Simulation summary

Crystal; Case; Method; Remark; ΔE_B(O 1s, initial state) with respect to the pristine-film O average [eV]; ΔE_B(O 1s, initial state) with respect to the same site in the defect-free cell [eV]
amorphous InGaZnO4; "O atom (bonded to 1 In, 2 Ga and 1 Zn; 2.92 Å from the defect) at an O vacancy (charge 0; the missing O was bonded to 2 In and 2 Ga; nearest metals In at 1.6 Å, Ga at 2.0 Å, Ga at 2.4 Å, In at 2.6 Å and Zn at 2.9 Å)"; r2SCAN; "not checked against measurements; a learned potential made the glass; with the core hole its sign may differ"; 0.08; 0.16